First-principles data

amorphous InGaZnO4 (cooled at 270 K/ps), O atom (bonded to 3 In and 1 Zn at 2.02 to 2.32 Å), defect-free, quenched sample 7 / LAK on r2SCAN geometries (remark: such values missed their lab check; a learned potential made the glass) / ¹⁷O quadrupolar coupling constant C_Q: -3.32 MHz